Q: What does DD-PBE0 on HSE06 geometries give for the Al-vacancy pair (AlZn–VZn) in O1 Zn1 (charge +1, spin 1, about Cs symmetry, nucleus: Zn with 4 O at 1.94 to 2.00 Å, 2.0 Å from the atom with the most spin, mean of 2 alike, the higher in isotropic coupling's size of 2 such) (remark: the isotropic part lacks core polarization)?
A: The ⁶⁷Zn Fermi contact parameter a is -10.1 MHz and the Zn-67 anisotropic HFCC A_dip (A∥ = A_iso + 2A_dip) is -1.04 MHz.

Q: What does r2SCAN on HSE06 geometries give for the W-vacancy pair (WIn–VIn) in monoclinic Ga1 In1 O4 Zn1 [P2/m, #10] (Ga and Zn ordered in rows, charge +2, spin 1, on the In site with 6 O at a mean 2.19 Å and the In site with 6 O at a mean 2.19 Å, about C2 symmetry, nucleus: Zn with 5 O at 1.95 to 2.18 Å, 2.04 Å from the atom with the most spin, mean of 2 alike) (remark: the isotropic part lacks core polarization)?
A: The ⁶⁷Zn Fermi contact parameter a is -17.2 MHz and the Zn-67 anisotropic HFCC A_dip (A∥ = A_iso + 2A_dip) is 2.85 MHz.